ScFeSb (space group P6₃mc), ferromagnetic order; r2SCAN; density of states N(E) averaged over approximately E_F ± 0.4 eV: 0.506 states/eV per atom; electron spin polarization in an energy window around E_F: -72.51 %; maximum local spin moment: 2.261 Bohr magnetons
Kr (space group Fm-3m); rVV10; mean atomic volume: 42.3 Å^3/atom
Ti5Ir (space group C2/m); PBEsol (remark: without LO-TO splitting); top zone-centre optical mode: 294 cm^-1
Pb₃SiC (space group Cm); SevenNet-l3i5 (machine-learned potential) (remark: doubtful: it relaxed to a cell whose proportions differ from the given one's by over 8%); G_VRH: 4.65 GPa; isotropic Young's modulus in the Voigt–Reuss–Hill (VRH) scheme: 13.10 GPa; isotropic Poisson ratio (VRH): 0.407; longitudinal wave velocity of the polycrystalline aggregate: 1.954 km s⁻¹; S-wave velocity of the polycrystalline material: 0.773 km s⁻¹; Debye temperature Θ_D from the average sound velocity: 85.65 K
Gd₂CN₂O₂ (space group P-3m1); PBEsol; mean atomic volume: 14.2 Å^3/atom
Ti₂NbMoCo₄Al₄ (space group Cm); vdW-DF2; mean atomic volume: 14.4 Å^3/atom
Ga₂S₃ (space group R-3m), P = 6 GPa; HSE06+D3(BJ); calculated bandgap energy: 0.46 eV; vs lab value: Ga2S3 (α) at ambient pressure: band gap = 3.42 eV (77 K, transmission and reflectivity)
CsCl-type FeSi, (111)-plane biaxial strain: +1.5%; PET-MAD-S 1.6 (machine-learned potential); mean atomic volume: 10.3 Å^3/atom
Ni₈N (space group Fm-3m), [001] axis strained uniaxially by +0.5%; PBEsol+DMFT; calculated bandgap energy: 0.00 eV
Sb₂Ga₂SSe₅ (space group P-3m1); r2SCAN+D3(BJ); mean atomic volume: 23.7 Å^3/atom
Cs2BaF4 (space group I4/mmm); vdW-DF-cx; mean atomic volume: 27.0 Å^3/atom
MgPd₂Ag (space group P4/mmm); r2SCAN; lattice parameter a: 4.179 angstrom; cell length c: 3.624 angstrom; volumetric mass density: 9.054 g/cc; mean nearest-neighbour (NN) spacing: 2.766 angstrom; minimum distance from Pd to any other atom: 2.766 angstrom
L12 TiPt₃; rMS-RPBEl; calculated bandgap energy: 0.00 eV
Ba₆Ni₅O₁₅ (space group R32); r2SCAN; maximum local spin moment: 1.619 Bohr magnetons
WCoNi2Ge2 (space group P4mm); PET-OMat-S (machine-learned potential); stiffness matrix element C44: 31.96 GPa; isotropic Poisson ratio (VRH): 0.391
In₄NSb₃ (space group Pmm2); BEEF-vdW; density of states N(E) averaged over approximately E_F ± 0.2 eV: 0.151 states/eV per atom
Pd₁₀Au₂SeS (space group I4/mmm), [001] axis strained uniaxially by +1%; r2SCAN; lattice parameter a: 5.620 angstrom; cell length c: 14.19 angstrom; volumetric mass density: 11.63 g/cc; mean nearest-neighbour (NN) spacing: 2.564 angstrom; shortest Se–neighbor distance in the first coordination shell: 2.510 angstrom; maximum first-shell bond length around selenium: 2.510 angstrom
Pb₄CdS₂Se₃ (space group R-3m); r2SCAN; Debye temperature Θ_D from the average sound velocity: 197.4 K
TaCoIr (space group P6₃/mmc); HSE06; bulk modulus B_0: 312 GPa
KMg2Zn2Bi3 (space group R-3m); PBEsol; mean atomic volume: 29.7 Å^3/atom
CoZn (space group Pmmn); PBEsol; volumetric mass density: 8.834 g/cc; mean nearest-neighbour (NN) spacing: 2.460 angstrom; lattice parameter a: 2.600 angstrom; Co-site bond length averaged over the 12 nearest neighbours: 2.525 angstrom
La₄In₃ (space group R-3); PET-MAD-S 1.6 (machine-learned potential); mean atomic volume: 31.4 Å^3/atom
Mn₃Co₂PtNi₂ (space group Fmm2), (001)-plane biaxial strain: -2.4%; HSEsol (remark: doubtful: the run may have ended in a false, metastable or unconverged electronic or spin state); magnetic moment: 0.00 Bohr magnetons per atom
Mg₃CdZnSeTe₄ (space group Cm); evGW0@r2SCAN; calculated bandgap energy: 2.77 eV
BaZn₂As₂ (space group P-3m1); vdW-DF-cx (remark: doubtful: it includes the strain energy of another functional's geometry); heat of formation: -0.68 eV per atom
InAlPBi (space group P3m1), keeping the InAlPSb lattice; PBEsol; G_VRH: 23.69 GPa; isotropic Young's modulus in the Voigt–Reuss–Hill (VRH) scheme: 63.23 GPa; stiffness matrix element C11: 99.45 GPa; stiffness matrix element C12: 52.02 GPa; stiffness matrix element C13: 37.41 GPa; stiffness matrix element C33: 121.4 GPa
YAl₃B₂N₆ (space group P3m1), P = 10 GPa; rev-vdW-DF2; calculated bandgap energy: 1.67 eV
ordered SiS₁.₅Se₀.₅ (space group P1), Cm site ordering; rev-vdW-DF2; mean atomic volume: 25.1 Å^3/atom
ordered Sn₃.₅Si₀.₅C₃ (space group R3m); r2SCAN; mean atomic volume: 18.8 Å^3/atom
Ni₃AuSn₂ (space group P6₃/mmc), (0001)-plane biaxial strain: +1.5%; PBEsol; mean atomic volume: 16.6 Å^3/atom
WRu5Al4 (space group P4/mmm); HSEsol; density of states N(E) averaged over approximately E_F ± 0.2 eV: 0.398 states/eV per atom
AgCu₃Au₃ (space group I4mm); PBEsol; wavenumber of the lowest-lying optical phonon at the Brillouin zone centre (negative if imaginary): 49.79 cm^-1